First-principles data

Compound  Symmetry  Case  Theory  Distance from Ta to its nearest atom (in the bulk) [Å]  Löwdin charge of Ta (in the bulk) [e]
W  Im-3m, cubic  W-site Ta impurity at the edge dislocation (b = 1/2⟨111⟩), dislocation with b = 1/2⟨111⟩ lying along ⟨112⟩ in the (110) slip plane, defect–image distance 7.7 Å along the line  DFT (PBEsol)  2.75  0.07